First-principles data

Li2RaSe4Sn(100) slab in I-42m, d_slab = 3.6 Å; PBEsol; electron affinity (EA): 3.83 eV
Co2CuTi2(100) slab in P4/mbm, d_slab = 10.0 Å; PBEsol; D(E) averaged from about 0.2 eV below to about 0.2 eV above E_F: 0.967 states/eV per atom
NbMoN in P4/nmm, (100) surface, 12.3 Å film; HSE06; calculated bandgap: 0.00 eV
AuMg3N in Pm-3m, substitutional oxygen impurity at the nitrogen site, substitution level 1/8; r²SCAN (remark: doubtful); substitutional energy: -3.24 eV
nine-layer rhombohedral barium ruthenate, substitutional cadmium impurity at the ruthenium site (site 2 of 2), substitution level 1/6; r²SCAN; substitutional energy: 1.25 eV
ClISn in Pnma, neutral tin-on-chlorine antisite defect, 24 atoms per supercell; r2SCAN+rVV10; average outward displacement of the defect's nearest neighbors: 0.136 Å; max. displacement of host atoms: 0.494 Å
Y2Ni3B6 in Cmmm, (010) surface, 12.9 Å film; LDA (remark: doubtful: it includes the strain energy of another functional's geometry); E_surf: 3.03 J/m^2
Ge5SiZr6 in C2; PBEsol; D(E) averaged from about 0.4 eV below to about 0.4 eV above E_F: 0.361 states/eV per atom; energy of mixing ΔE_mix (reference states: ZrSi and ZrGe, both in space group Cmcm): 3.349 meV atom⁻¹
Ca2IrPdZn(100) slab in Imm2, d_slab = 4.2 Å; r²SCAN; E_surf: 1.10 J/m^2
Ru4Al3B2 in P4/mmm; PBEsol; D(E) averaged from about 0.4 eV below to about 0.4 eV above E_F: 0.292 states/eV per atom
MgMoF5 in C2/c; AK13 (remark: not the ground state); largest local spin magnetic moment μ_spin: 2.755 Bohr magnetons
double perovskite La2NiO6Ti(010) slab, d_slab = 8.3 Å; optPBE-vdW; ionization energy: 5.18 eV
Sc5Se4S in I4/m, (100) surface, 8.5 Å film; r²SCAN; avg. NN distance r_NN: 2.581 Å; extent of the slab's atomic coordinates along the surface normal: 7.963 Å; shortest nearest-neighbor distance: 2.527 Å
La2RuSi(11-20) slab in R3m, d_slab = 10.4 Å; r2SCAN+SOC (remark: doubtful: it includes the strain energy of another functional's geometry); E_surf: 0.96 J/m^2
Au2In7Sr3(100) slab in C2/m, d_slab = 5.0 Å; PBEsol; D(E) averaged from about 0.2 eV below to about 0.2 eV above E_F: 0.665 states/eV per atom
TaW in P-1, substitutional molybdenum impurity at the tantalum site (site 3 of 4), substitution level 1/16; HSE06; substitutional energy: -0.47 eV
Al4As3Sb in I-42m, Bi substituting for Sb, 1 in 4; M05; calculated largest energy gap near the Fermi level: 2.548 eV; calculated energy of the lowest unoccupied state relative to the highest occupied state: 2.548 eV
Ga2Os in Fddd; TASK; calculated bandgap: 0.97 eV
La8Sb5Si in I-4, neutral lanthanum vacancy defect (3-fold site), 28 atoms per supercell; r2SCAN+SOC; D(E) averaged from about 0.4 eV below to about 0.4 eV above E_F: 0.786 states/eV per atom
FeCo3Ni3 in R3m; MEAM (force field); elastic tensor component C44: 75.86 GPa; Poisson's ratio ν_H in the Hill approximation: 0.322; longitudinal wave velocity of the polycrystalline aggregate: 6.133 km s⁻¹; shear sound speed (polycrystalline): 3.142 km s⁻¹; θ_D^el: 469.4 K
Ru2IrCo2 in R3m, Au substituting for Co (next to 6 Co and 6 Ru), 12.5% Au; PBEsol; D(E) averaged from about 0.4 eV below to about 0.4 eV above E_F: 1.282 states/eV per atom; electron spin polarization in an energy window around E_F: -8.05 %; total magnetization of the cell: 8.587 Bohr magnetons; largest local spin magnetic moment μ_spin: 1.288 Bohr magnetons
trirutile O6Ta2V, substitutional sulfur impurity at the oxygen site (site 2 of 2), substitution level 1/24; HSE06 (remark: not the ground state); calculated largest energy gap near the Fermi level: 1.406 eV; calculated energy of the lowest unoccupied state relative to the highest occupied state: 1.406 eV; total magnetization of the cell: 12 Bohr magnetons; largest local spin magnetic moment μ_spin: 2.386 Bohr magnetons
BaCu2P2(100) slab in P4/nmm, d_slab = 4.2 Å; HSE06; calculated bandgap: 0.00 eV
Ge5Mo2Ti4 in C2/c, substitutional arsenic impurity at the germanium site (next to 2 Ge, 4 Mo and 5 Ti), substitution level 1/20; HSE06; substitutional energy: -0.02 eV
Ca2In3(100) slab in Fdd2, d_slab = 5.4 Å; r2SCAN+rVV10+SOC; calculated bandgap: 0.00 eV
AlCo2Ti, (100) slab, thickness: approx. 9 Å, indexing: ordered cell; HSE06 (remark: doubtful: the cells may be in different spin or electronic states, so their differences needn't come from the stated change); D(E) averaged from about 0.2 eV below to about 0.2 eV above E_F: 0.456 states/eV per atom
BiMnO4(010) slab in Cmmm, d_slab = 13.5 Å; r2SCAN+rVV10 (remark: doubtful: it includes the strain energy of another functional's geometry); E_surf: 0.91 J/m^2
Ba4NiO8Sb in Cmmm, neutral barium self-interstitial, 28 atoms per supercell; LDA+U; calculated largest energy gap near the Fermi level: 1.892 eV; calculated energy of the lowest unoccupied state relative to the highest occupied state: 1.892 eV
AlCu4Ti2W(010) slab in P21/m, d_slab = 8.3 Å; PBEsol; vacuum work function: 3.97 eV
Al6CoNi2Pt3 in C2/m, substitutional germanium impurity at the aluminum site (next to 2 Co, 2 Ni and 4 Pt), substitution level 1/12; r²SCAN (remark: not the ground state); substitutional energy: 1.94 eV
AlPd5Ta in P4/mmm, neutral palladium vacancy defect (12-fold site), 28-atom supercell, referenced to the pure elements; PBEsol; formation energy E_f: 2.34 eV
K2Li4LuSb4Sc in C2/m; PBEsol (remark: doubtful); electron effective mass m*: 0.77 m_e